Task: estimate the hybrid DFT (HSE06) result for tetragonal intermetallic Sc$_{4}$ZrAg$_{3}$ [P4/mmm].
Answer: DOS within ~0.4 eV of E$_{F}$ 0.758 states/eV per atom

Q: What does r²SCAN+D4 give for a neutral Ga vacancy (site 2 of 4) in Ga9NAs8 [P31m] (36-atom cell)?
A: The calculated highest occupied to lowest unoccupied eigenvalue gap is 0.000 eV.

Task: estimate the PET-OMat-S (machine-learned potential) result for orthorhombic intermetallic Ti$_{2}$TaMoCo$_{12}$ [Fmm2].
Answer: mean atomic volume 11.7 Å3/atom

Q: What does hybrid DFT (HSE06) give for a (100)-oriented surface of orthorhombic yttrium germanide (YGe) [Pnma] (film thickness 3.9 Å)?
A: The calculated bandgap energy is 0.00 eV.
In experiments on bulk YGe (Cmcm), the band gap is 0 eV (metallic, no gap).

Q: What does DFT (r2SCAN) give for a Bi dopant on a Ta site ($\mathrm{Bi_{Ta}}$) in trigonal tantalum silicide (TaSi$_{2}$) [P3$_{1}$12] (substitution level 1/9)?
A: The a-axis lattice constant is 4.823 Å, the lattice constant c is 6.717 Å, the mean dopant–neighbour distance over the 10 closest atoms is 2.888 Å and the ΔV/V (per-atom volumes) is 4.365 %.

Task: estimate the hybrid DFT (HSE06) result for monoclinic MgLi$_{2}$SiSe$_{3}$S [Cm].
Answer: effective mass of electrons 0.27 mₑ

Q: What does DFT (r2SCAN) give for a Ni dopant on a Mn site ($\mathrm{Ni_{Mn}}$) in tetragonal intermetallic VCr$_{2}$Mn [I4/mmm] (substitution level 1/8) (remark: doubtful: the cells may be in different spin or electronic states, so their differences needn't come from the stated change)?
A: The a-axis lattice constant is 4.221 Å, the lattice constant c is 11.81 Å, the mean dopant–neighbour distance over the 8 closest atoms is 2.567 Å and the ΔV/V (per-atom volumes) is 14.58 %.

Task: estimate the hybrid DFT (HSE06) result for orthorhombic Si$_{4}$C$_{3}$Ge [Pmc2$_{1}$].
Answer: mean atomic volume 12.4 Å3/atom